Simulation summary

We ran r2SCAN meta-GGA on ZrTaC2 (P63/mmc) and found that its density is 10.26 g/cm³, its cohesive energy is 8.02 eV/atom and its states at Fermi level is 0.56 per eV per atom. We ran r2SCAN meta-GGA on tetragonal SrNi₂O₂ (I4₁/amd, #141) and found that its density is 5.49 g/cm³, its energy above competing phases is 247 meV/atom, its cohesive energy is 4.78 eV/atom and its states at Fermi level is 0.25 per eV per atom. When CrAl4 (I4/m) is calculated with r2SCAN meta-GGA, the density is 3.53 g/cm³, the energy above competing phases is 58 meV/atom, the cohesive energy is 3.67 eV/atom and the states at Fermi level is 0.44 per eV per atom. When orthorhombic BaSrSbCl (Pnma, #62) is calculated with r2SCAN meta-GGA, the density is 4.36 g/cm³, the energy above competing phases is 40 meV/atom and the cohesive energy is 3.82 eV/atom.